First-principles data

Task: estimate the SevenNet-l3i5 (machine-learned potential) result for PdAuAg (I4mm).
Answer: lowest optical-branch frequency at the BZ center (negative for an imaginary mode) 89.05 1/cm

Q: What does DFT (PBEsol) give for Zn5STe4 (R3m)?
A: The lowest optical-branch frequency at the BZ center (negative for an imaginary mode) is 30.60 1/cm.

Q: What does HSE06 hybrid DFT give for MgSnSeO6 (P312)?
A: The computed smallest direct gap is 3.808 eV.

Task: estimate the DFT-LDA result for CsTe (Pbam).
Answer: formation energy from the elements -1.0 eV/atom

Q: What does SevenNet-l3i5 (machine-learned potential) give for LaPdAuAg (R3m)?
A: The Hill shear modulus is 18.79 GPa, the Hill-averaged Young's modulus is 52.41 GPa, the elastic stiffness c11 is 124.9 GPa, the elastic stiffness c12 is 79.39 GPa, the elastic stiffness c13 is 66.47 GPa and the elastic stiffness c33 is 89.88 GPa.

Q: What does HSE06 hybrid DFT give for AgMn2InTe4 (I-42m) (+1.5% biaxial strain in the (001) plane, other dimensions held)?
A: The computed energy gap is 2.0 eV.

Q: What does HSEsol give for BaPt2Ga2 (I4/mmm) (on the lattice of BaAu2Ga2)?
A: The computed energy gap is 0.0 eV.

Task: estimate the r2SCAN meta-GGA result for GaAl2N3 (Imm2) (-1% biaxial strain in the (001) plane).
Answer: longest N–neighbour distance in the first coordination sphere 1.955 Å and strain perpendicular to the (001) plane 1.045 %

Q: What does DFT (PBEsol) give for Mg2Zn3Al (R-3m) (+0.8% biaxial strain in the (0001) plane) (remark: without LO-TO splitting)?
A: The highest-frequency Γ mode without LO–TO splitting is 348 1/cm.

Task: estimate the r2SCAN meta-GGA result for SrLaAg2Sn2 (P-3m1).
Answer: D(E) averaged from about 0.2 eV below to about 0.2 eV above E_F 0.541 states/eV per atom

Task: estimate the HSE06 hybrid DFT result for Ta2NbGa2 (P4/mbm) (on the lattice of Ta2NbSi2).
Answer: computed energy gap 0.0 eV

Q: What does HSE06 hybrid DFT give for CaAg2GeS4 (I222) (+1.5% uniaxial strain along [100], other dimensions held)?
A: The lowest optical-branch frequency at the BZ center (negative for an imaginary mode) is 36.18 1/cm.

Task: estimate the SevenNet-0 (machine-learned potential) result for Cu5Ni (P4/mmm).
Answer: lowest optical-branch frequency at the BZ center (negative for an imaginary mode) 76.27 1/cm

Q: What does PET-MAD-S 1.6 (machine-learned potential) give for ScAgCuAl (F-43m)?
A: The speed of sound (longitudinal, polycrystalline) is 4.811 km/s, the transverse acoustic velocity v_T in polycrystalline form is 2.490 km/s and the Θ_D (elastic) is 327.4 K.

Q: What does PET-OMat-S+D3(BJ) (machine-learned potential) give for ZnO2 (Pa-3) (+1% biaxial strain in the (110) plane)?
A: The average volume per atom is 10 Å3/atom.

Q: What does DFT (PBEsol) give for In5PAsSb3 (R3m) (remark: without LO-TO splitting)?
A: The highest-frequency Γ mode without LO–TO splitting is 292 1/cm.